Computed values

Compound & Case & Functional & Remark & Result \\
\hline
hydroxylated w-ZnO(0001) with a bridging OH coverage of 5.6 nm⁻² & surface Zn atom (bonded to 4 O; 1.3 Å below the adsorbate-free surface's top heavy atom) beside the adsorbed product of the step O-H* + Sn(OMe)4 → O-Sn(OMe)3* + MeOH, 0.92 nm⁻² coverage & r²SCAN ΔSCF on r²SCAN+rVV10 geometries & its lab check passed, but had no case like this; the slab has an unscreened polarization field; the slab's own field lowers the top's lines by roughly 0.2 eV against the substrate's; the product may have lower forms & Zn 2p3/2 binding energy shift relative to the substrate peak 0.69 eV; Zn 2p3/2 initial-state shift vs. the substrate line 0.52 eV \\
amorphous InGaZnO4 with 6.9 OH per nm² & surface Zn atom (bonded to 4 O; 2.6 Å below the adsorbate-free surface's top heavy atom) beside the adsorbed product of the step O-H* + O-ZrCl3* → (O)2ZrCl2* + HCl (earlier: ZrCl4 binds at O-H and loses Cl as HCl), coverage 0.86 per nm² & HSE06 ΔSCF on r²SCAN+rVV10 geometries & its lab check passed, but had no case like this; one small patch, and a learned potential made the glass; the surface is metastable, as it has a lower form; the product may have lower forms & Zn 2p3/2 binding energy shift relative to the substrate peak 0.19 eV \\